DFT results

## Ce3Ni4Si4 (No. 71)
r2SCAN results
electron occupation of the 3p subshell per silicon atom: 2.9
centroid of the occupied Si 3p PDOS (E_F = 0): -2.91 eV

## C2H6KO6P (No. 14)
r²SCAN + SOC results
SOC-induced valence-band spin splitting: 0.00 meV
linear spin-splitting coefficient for holes: 0.00 eV Å
spin splitting Δ_CB: 0.00 meV
conduction-band spin-splitting coefficient α: 0.00 eV Å

## CaAu4Zn2Sn (No. 166), Sn-119 Mossbauer data
r2SCAN results
isomer shift (IS) at the Sn site relative to CaSnO3 or SnO2: 2.36 mm/s
electric quadrupole splitting at the tin nucleus: -0.21 mm/s
EFG tensor eigenvalue V_zz for Sn: 2.59 ×10²¹ V/m²
Sn-site field-gradient asymmetry parameter: 0.00

## Cu4PbP10 (No. 160)
r²SCAN shifted to the HSE06 gap results
long-wavelength limit of the optical refractive index n_∞: 3.49
high-frequency dielectric constant: 12.2
589 nm refractive index: 4.48
Δn(λ → ∞): 0.029
Δn(589 nm): 0.175
E_onset (direct absorption, α = 1/μm): 1.81 eV

## Sc9Zr4Al11 (No. 65)
r2SCAN results
Zr magnetic moment: 0.06 Bohr magnetons

## AsSeS (No. 12)
r²SCAN+rVV10 results
conduction-band effective mass: 0.38 m0

## Ba2Pt4In3Sn (P-4m2)
r2SCAN results
real part of the dielectric constant at a wavelength of 633 nm: -9.8
imaginary part of the dielectric constant at a wavelength of 633 nm: 15

## As4Te3 (No. 166)
r²SCAN+rVV10 results
−ε_1/ε_2 at 633 nm: 0.13
solar-weighted absorptance of an optically thick sample: 28 %
VLT (10 nm film): 6 %
hyperbolic spectral bandwidth Δ(ħω): 0.00 eV
mean interband ε″ (800–2500 nm): 59

## C12H13N3O4S (P-1)
r²SCAN+rVV10 results
⟨V_Bader⟩(C): 8.7 Å3
⟨V_Bader⟩(H): 5.8 Å3
⟨V_Bader⟩(O): 15.9 Å3
⟨V_Bader⟩(N): 10.4 Å3
⟨V_Bader⟩(S): 31.9 Å3

## TaNi3S4 (P-43m)
r2SCAN results
perceptual lightness L*: 48
CIE 1976 a* coordinate: 2
colour coordinate b*: -20
colour coordinate C* (CIELAB): 20

## C6H10N2Na2O10S2Zn (No. 14)
r²SCAN+rVV10 results
electron effective mass at 4° from the normal to the bc plane: 0.95 m0
m_e*[010]: 1.9 m0
electron effective mass in a direction tilted 4 degrees from the c axis: 2.1 m0

## Ag3NpCl7 (No. 8)
r²SCAN+U results
net spin moment: 0.00 μB/atom

## Mg2RhIrO6 (No. 146)
r2SCAN results
Rh magnetic moment: 0.28 Bohr magnetons
Ir magnetic moment: 0.67 Bohr magnetons

## FrCrBr3 (No. 12)
r²SCAN+U+rVV10 results
Cr–Br nearest-neighbor distance: 2.54 angstrom
Fr–Br nearest-neighbor distance: 3.79 angstrom

## Ac(OH)2Cl (No. 11)
r2SCAN results
ΔE_f: -2.35 eV per atom

## MgZn3Ga (No. 11)
r2SCAN results
real part of the dielectric constant at a wavelength of 633 nm: -22
imaginary part of the dielectric constant at a wavelength of 633 nm: 45